Calculated properties

PBEsol predicts that Bi₂LuYO₈ in C2, #5 (superlattice with a 1 + 1 repeat) has a volume of 12.8 Å³ per atom.